First-principles data

tetragonal ThAsSe (space group #139)
functional: r2SCAN+rVV10
flat-surface solar absorptance: 56 %
plasmonic quality factor −ε1/ε2 at 633 nm: 0.00
reflectance at 633 nm: 33 %
daylight transmittance at a film thickness of 200 nm: 0.0 %
ΔR between polarizations at 633 nm: 5 points
ratio of the second-largest to the largest principal plasma energy: 1